VWO$_4$ [Pbcn], (0 1 0)-oriented surface, film thickness 11.0 Å / DFT-HSE06 (remark: not the ground state) / calculated band gap: 1.06 eV
Zn$_2$IrMgO$_6$ [R3], point defect Li$_{\mathrm{i}}^{0}$, 40 atoms per supercell / OFR2 / density of states within about 0.4 eV of the Fermi level: 0.538 states/eV per atom
RuV$_7$ [I4/mmm], (1 0 0)-oriented surface, film thickness 4.2 Å / HSE12 / work function: 4.72 eV
CuBS2 [I-42d], Sn substituting for B, 1 in 8 / MS1 / net spin moment of the cell: 1 μB / largest spin moment on one atom: 0.224 μB
Ga$_8$InAg$_6$ [R-3] / DFT-HSE06 (remark: doubtful) / density of states within about 0.4 eV of the Fermi level: 0.236 states/eV per atom
Pb$_2$PtCaO$_6$ [Cmmm], point defect H$_{\mathrm{i}}^{0}$, relative to the pure elements, supercell of 30 atoms / AM05 (remark: doubtful: it includes the strain energy of another functional's geometry) / defect formation energy: -0.53 eV
Sr$_3$SeTe$_2$ [Immm] / DFT-HSE06 / calculated band gap: 2.53 eV
Zn$_4$Cu$_4$Hf [I4/mmm], (1 1 0)-oriented surface, film thickness 11.9 Å / rev-vdW-DF2 / density of states within about 0.2 eV of the Fermi level: 0.439 states/eV per atom